* wurtzite zinc monoxide (P6₃mc), silver substitutional on zinc next to a sodium substitutional on zinc, charge 0, spin 1, about Cs symmetry, nucleus: Na with 4 O at 2.17 to 2.24 Å, part of the defect, 3.2 Å from the atom with the most spin: PBEsol on HSE06 geometries ²³Na NQCC 1.36 MHz, spin-up minus spin-down electron count in the atom's Voronoi cell 0.002 electrons